Simulation summary

HSE06 ΔSCF on r2SCAN+rVV10 geometries gives a C atom (bonded to 3 H and N) of intact adsorbed MeNH2 on amorphous HfO2 with 6.7 OH per nm² (coverage 0.84 per nm²) (remark: its lab check passed, but had no case like this; one small patch, and a learned potential made the glass) a C 1s core ionization energy (relative to the vacuum level of the surface with no adsorbate, calibrated using one experimental peak) of 290.88 eV.
r2SCAN ΔSCF on HSE06 geometries predicts that a Si atom (bonded to 4 O at 1.61 to 1.63 Å; bonded to the added O; 5.7 Å into the amorphous SiO2 from the other interface) at a Si dangling bond (backed by three O) with added OH (charge 0; 5.4 Å into the amorphous SiO2 from the interface) in a stack of nitrided SiO2 on Si(001) (remark: atoms' shifts narrowly missed their lab check; one small model of the interface; the frozen core made Si's shifts 12% too large in test molecules) has a Si 2p BE shift vs. the same atom without the defect of 0.44 eV.